splitting of a free WFCl3 molecule into neutral WFCl2 and Cl fragments | B2GP-PLYP-D3(BJ)//ωB97X-D3(BJ) (remark: not checked against measurements) | bond dissociation energy at 0 K: 3.85 eV
gas-phase dissociation SnMe3(tBu) → SnMe3 + tBu | PBE0-D3(BJ)//ωB97X-D3(BJ) (remark: not checked against measurements) | bond dissociation energy at 0 K: 2.41 eV
splitting of a free InH2Cl molecule into neutral InH2 and Cl fragments | B2GP-PLYP-D3(BJ)//ωB97X-D3(BJ) (remark: not checked against measurements) | bond dissociation energy at 0 K: 4.17 eV
splitting of a free CHClBrI molecule into neutral CHClI and Br fragments | B2GP-PLYP-D3(BJ)//ωB97X-D3(BJ) (remark: not checked against measurements) | bond dissociation energy at 0 K: 2.46 eV
gas-phase dissociation GaH2(OSiMe3) → GaH(OSiMe3) + H | B2GP-PLYP-D3(BJ)//ωB97X-D3(BJ) (remark: not checked against measurements) | bond dissociation energy at 0 K: 3.26 eV
the gas-phase dissociation Pd(O2CH) → Pd + O2CH | PBE0-D3(BJ)//ωB97X-D3(BJ) (remark: not checked against measurements) | bond dissociation energy at 0 K: 2.91 eV
Cu + Br dissociation channel of the isolated CuBr molecule | B2GP-PLYP-D3(BJ)//ωB97X-D3(BJ) (remark: not checked against measurements; includes a large, rough spin-orbit shift) | bond dissociation energy at 0 K: 3.21 eV
gas-phase dissociation SnH3(vinyl) → SnH2(vinyl) + H | PBE0-D3(BJ)//ωB97X-D3(BJ) (remark: not checked against measurements) | bond dissociation energy at 0 K: 3.06 eV
splitting of a free NbOF molecule into neutral NbF and O fragments | PBE0-D3(BJ)//ωB97X-D3(BJ) (remark: not checked against measurements) | bond dissociation energy at 0 K: 7.26 eV
the gas-phase dissociation SbHCl2 → SbCl2 + H | B2GP-PLYP-D3(BJ)//ωB97X-D3(BJ) (remark: not checked against measurements) | bond dissociation energy at 0 K: 2.51 eV
splitting of a free GaH2F molecule into neutral GaH2 and F fragments | r2SCAN-D4//ωB97X-D3(BJ) (remark: not checked against measurements) | bond dissociation energy at 0 K: 5.62 eV
gas-phase dissociation SiF3(OEt) → SiF2(OEt) + F | CCSD(T)//ωB97X-D3(BJ) (remark: not checked against measurements) | bond dissociation energy at 0 K: 7.11 eV
splitting of a free BHI2 molecule into neutral BHI and I fragments | r2SCAN-D4//ωB97X-D3(BJ) (remark: not checked against measurements) | bond dissociation energy at 0 K: 3.43 eV
bond scission in a free CH3CHF2 molecule to form CHF2 and CH3, parent molecule: 1,1-difluoroethane | ωB97M-V//ωB97X-D3(BJ) (remark: not checked against measurements) | bond dissociation energy at 0 K: 4.14 eV
gas-phase dissociation ZrF4(thf) → ZrF3(thf) + F, thf: tetrahydrofuran | r2SCAN-D4//ωB97X-D3(BJ) (remark: not checked against measurements) | bond dissociation energy at 0 K: 6.75 eV
the gas-phase dissociation Se(SiMe3)Cl → Se(SiMe3) + Cl | ωB97M-V//ωB97X-D3(BJ) (remark: not checked against measurements) | bond dissociation energy at 0 K: 2.63 eV